Simulation summary

Within DFT-PBEsol, Fe$_{2}$Co$_{2}$PtNi intermetallic in #123 is found to have a magnetization M of 1.67 μB/atom.

Within rMS-RPBEl, Sc3SeS2 in Immm is found to have a volume of 19.0 Å3/atom.

ordered ScAl$_{0.25}$Ga$_{0.75}$ in #8 (at a pressure of 5 GPa) was studied in PET-OMAD-S (machine-learned potential), where its lowest ω$_{opt}$(Γ) (< 0 if imaginary) equals 22.37 1/cm.

ordered In$_{0.5}$Al$_{0.25}$Ga$_{0.25}$P$_{0.75}$As$_{0.25}$ in #8 ((010) plane strained biaxially by -0.5%) was studied in DFT-r2SCAN, where its static dielectric constant κ equals 11.9.

K2CdSnS4 in I-42m (+1.5% biaxial strain in the (110) plane) was studied in DFT (LDA), where its volume equals 24.0 Å3/atom.

Within TM, Rb2AgCl7 in I4/mmm is found to have a volume of 28.5 Å3/atom.

Within CAM-B3LYP, the lead cadmium tin selenide PbCdSnSe$_{3}$ in #156 is found to have a computed E$_{g}$^dir of 2.889 eV.

Mg2TiO4 in P-3m1 was studied in DD-r2SCANH, where its computed E$_{g}$^dir equals 7.631 eV.